Computed values

[GGA-PBEsol] spinel MgTi2O4, (001) plane strained biaxially by -1% (remark: doubtful): average volume per atom = 10.6 Å^3/atom
[GGA-PBE] LaZnPO (P4/nmm), +1% biaxial strain in the (100) plane, other dimensions held: average nearest-neighbor distance ⟨d_NN⟩ = 2.438 angstrom, shortest bond length from O to its first coordination sphere = 2.376 angstrom, distance from O to its farthest first-shell neighbor = 2.388 angstrom
[Stillinger-Weber (force field)] CdHg3S3Se (Amm2): lowest zone-center optical phonon frequency (negative if imaginary) = 57.98 cm⁻¹
[PET-OMat-S (machine-learned potential)] NaZnHCl2 (Pmmm) (remark: without LO-TO splitting): maximum zone-center phonon frequency (no LO-TO splitting) = 1471 cm⁻¹